Calculated properties

With r2SCAN, we obtain for Pt$_2$TaTi (space group Cmmm, orthorhombic) a density of states at the Fermi energy of 0.50 per eV per atom.